DFT results

* CClP (I4mm), P = 1.5 GPa: HSE06+D3 electron effective mass 0.84 electron masses
* CsZnP (P$\bar{6}$m2), -2.4% [1$\bar{1}$00] uniaxial strain: hybrid DFT (HSE06) electron effective mass 0.23 electron masses
* beryllia (P4$_{2}$/mnm): r2SCAN-L electron effective mass 0.59 electron masses
* KLiCrO$_{4}$ (I$\bar{4}$), +2% biaxial strain parallel to (001), zero out-of-plane strain: hybrid DFT (HSE06) electron effective mass 3.84 electron masses
* Zn2LaBiO6 (R-3): DFT (PBEsol) electron effective mass 0.46 electron masses
* SrSiF (R$\bar{3}$m): DFT (r2SCAN) electron effective mass 0.29 electron masses
* Cu$_{2}$ZnGa$_{2}$S$_{5}$ (Cm): DFT (PBEsol) electron effective mass 0.13 electron masses
* Ga$_{4}$AlAs$_{3}$Sb$_{2}$ (Imm2), P = 0.5 GPa: LAK electron effective mass 0.08 electron masses